La2W2N5H (Amm2, #38) | HSE06 | calculated Eg 0.00 eV